Calculated properties

Q: What does DFT-HSE06 give for monoclinic BaSr3Cu2As2O2 (Pm)?
A: The mean distance from Ba to its 2 nearest neighbours is 2.664 Å and the mean distance from Sr to its 2 nearest neighbours is 2.650 Å.

Task: estimate the DFT-r2SCAN result for orthorhombic BaSrCa2Cu2N2 (Amm2).
Answer: mean distance from Ba to its 2 nearest neighbours 2.718 Å